Simulation summary

| crystal | symmetry | case | method | remark | result |
|---|---|---|---|---|---|
| AuAg2SiSe4 | I-42m | (100) surface, 5.8 Å film | GGA-PBEsol | - | mean density of states in a window of roughly ±0.2 eV centred on E$_F$ 0.776 states/eV per atom |
| V$_4$InC$_2$Sb | P-6m2, No. 187 | - | r²SCAN+SOC | - | mean density of states in a window of roughly ±0.2 eV centred on E$_F$ 0.687 states/eV per atom |
| Mg$_2$Sc$_6$O | Fm-3m, No. 225 | (111) facet, 15.6 Å thick | GGA-PBEsol | - | mean density of states in a window of roughly ±0.2 eV centred on E$_F$ 1.111 states/eV per atom |
| Ti$_2$WRu | P4/mmm, No. 123 | (110) facet, 4.3 Å thick | MS0 | - | mean density of states in a window of roughly ±0.2 eV centred on E$_F$ 1.180 states/eV per atom |
| MoVTe4 | Cm | - | r²SCAN+D3(BJ) | - | mean density of states in a window of roughly ±0.2 eV centred on E$_F$ 0.418 states/eV per atom |
| MgZrZn2 | P4/mmm | (110) surface, 8.7 Å film | GGA-PBEsol | - | mean density of states in a window of roughly ±0.2 eV centred on E$_F$ 0.672 states/eV per atom |
| MgY$_2$Au | - | (110)-oriented film, thickness of about 8 Å, with substitution of the outermost Au by Pd | GGA-PBEsol | doubtful | mean density of states in a window of roughly ±0.2 eV centred on E$_F$ 1.084 states/eV per atom |
| MgPt$_2$In | I4/mmm, No. 139 | (100) facet, 4.2 Å thick | HSE06 hybrid DFT | doubtful | mean density of states in a window of roughly ±0.2 eV centred on E$_F$ 0.362 states/eV per atom |
| BaGa$_2$Ge$_2$ | I4/mmm, No. 139 | (100) facet, 4.5 Å thick | WC | - | mean density of states in a window of roughly ±0.2 eV centred on E$_F$ 0.353 states/eV per atom |
| Ti$_3$W | Cmcm, No. 63 | (001) facet, 4.4 Å thick | TM | - | mean density of states in a window of roughly ±0.2 eV centred on E$_F$ 1.575 states/eV per atom |
| NbGe | P2$_1$3, No. 198 | (001) facet, 15.3 Å thick | OFR2 | - | mean density of states in a window of roughly ±0.2 eV centred on E$_F$ 0.491 states/eV per atom |
| Ba$_4$IrCuZn$_2$ | P-6m2, No. 187 | (11-20) facet, 4.4 Å thick | r2SCAN meta-GGA | doubtful | mean density of states in a window of roughly ±0.2 eV centred on E$_F$ 0.818 states/eV per atom |
| Mn$_2$VS$_4$ | C2/m, No. 12 | - | vdW-DF-cx | - | mean density of states in a window of roughly ±0.2 eV centred on E$_F$ 0.833 states/eV per atom; spin polarisation of the electronic states near the Fermi level 31.31 %; highest spin moment of any atom 3.969 μB |
| Pd$_4$Au$_3$ | Immm, No. 71 | - | r2SCAN meta-GGA | - | mean density of states in a window of roughly ±0.2 eV centred on E$_F$ 1.041 states/eV per atom |
| WHg$_2$TlF$_6$ | Immm, No. 71 | (001) facet, 9.7 Å thick | HISS | - | mean density of states in a window of roughly ±0.2 eV centred on E$_F$ 0.551 states/eV per atom |
| IrCo | Pnma, No. 62 | (010) facet, 8.4 Å thick | HSE06 hybrid DFT | - | mean density of states in a window of roughly ±0.2 eV centred on E$_F$ 0.422 states/eV per atom; spin polarisation of the electronic states near the Fermi level 4.89 %; highest spin moment of any atom 2.403 μB |
| CaIr2In7 | I4/mmm | (100) surface, 9.1 Å film | r2SCAN meta-GGA | - | mean density of states in a window of roughly ±0.2 eV centred on E$_F$ 0.525 states/eV per atom |
| ScZrNi2 | Fm-3m | (110) surface, 6.7 Å film | GAM | - | mean density of states in a window of roughly ±0.2 eV centred on E$_F$ 0.951 states/eV per atom |
| TaRu$_2$Fe | Fm-3m, No. 225 | (110) facet, 4.3 Å thick | r2SCAN meta-GGA | - | mean density of states in a window of roughly ±0.2 eV centred on E$_F$ 0.779 states/eV per atom; spin polarisation of the electronic states near the Fermi level 3.73 %; highest spin moment of any atom 3.345 μB |
| In$_2$GaTe$_2$Se | Imm2, No. 44 | - | HSE06 hybrid DFT | - | mean density of states in a window of roughly ±0.2 eV centred on E$_F$ 0.358 states/eV per atom |
| Fe$_5$Pt$_3$PdNi | P4mm, No. 99 | (110) facet, 3.8 Å thick | GGA-PBEsol | doubtful | mean density of states in a window of roughly ±0.2 eV centred on E$_F$ 1.030 states/eV per atom |
| yttrium disilicide | - | (10-11)-oriented film, ~8 Å thick | GGA-PBEsol | doubtful | mean density of states in a window of roughly ±0.2 eV centred on E$_F$ 0.344 states/eV per atom |
| NbNi$_2$Al$_5$ | I4/mmm, No. 139 | (100) facet, 9.8 Å thick | HSE06 hybrid DFT | doubtful | mean density of states in a window of roughly ±0.2 eV centred on E$_F$ 0.244 states/eV per atom |
| Nb$_5$Ir$_4$Pd | P4/mmm, No. 123 | (101) facet, 8.4 Å thick | r2SCAN meta-GGA | - | mean density of states in a window of roughly ±0.2 eV centred on E$_F$ 0.780 states/eV per atom |
| Nb2Au | P4/nmm | (100) surface, 8.4 Å film | HSE06 hybrid DFT | - | mean density of states in a window of roughly ±0.2 eV centred on E$_F$ 0.419 states/eV per atom |
| TiTa$_4$Mo$_5$ | P4/mmm, No. 123 | (101) facet, 9.4 Å thick | GGA-PBEsol | doubtful | mean density of states in a window of roughly ±0.2 eV centred on E$_F$ 0.923 states/eV per atom |
| Nb2W2Mo | Fmm2 | (110) surface, 5.2 Å film | GGA-PBEsol | - | mean density of states in a window of roughly ±0.2 eV centred on E$_F$ 1.128 states/eV per atom |
| Ti$_3$Se$_2$ | I4/mmm, No. 139 | 2D slab, 2 ML | HSE06+D3(BJ) | - | mean density of states in a window of roughly ±0.2 eV centred on E$_F$ 0.285 states/eV per atom |
| Au$_2$SnBi | - | (001)-oriented film, ~8 Å thick ({10-10} of the parent hexagonal lattice), outermost Bi replaced by In | LDA (VWN) | - | mean density of states in a window of roughly ±0.2 eV centred on E$_F$ 0.467 states/eV per atom |
| aluminum | P4$_1$32, No. 213 | (001) facet, 6.9 Å thick | r²SCAN+D4 | - | mean density of states in a window of roughly ±0.2 eV centred on E$_F$ 0.416 states/eV per atom |
| SrCu$_4$Ga$_4$ | I4/m, No. 87 | - | GGA-PBEsol | - | mean density of states in a window of roughly ±0.2 eV centred on E$_F$ 0.206 states/eV per atom; G$_{Hill}$ 33.80 GPa; Young's modulus E in the Hill approximation 89.40 GPa; elastic stiffness coefficient c$_{11}$ 117.3 GPa; elastic stiffness coefficient c$_{12}$ 90.66 GPa; elastic stiffness coefficient c$_{13}$ 35.78 GPa |
| MgIn2 | C2/c | (001) surface, 6.9 Å film | r2SCAN meta-GGA | doubtful | mean density of states in a window of roughly ±0.2 eV centred on E$_F$ 0.625 states/eV per atom |